DFT results

Q: What does rSCAN give for monoclinic In<sub>4</sub>GaSb<sub>3</sub>As<sub>2</sub> (space group Cm) (remark: doubtful: it includes the strain energy of another functional's geometry)?
A: The energy of mixing from In4GaSb5 and In4GaAs5 in the Imm2 structure is 12.32 meV/atom.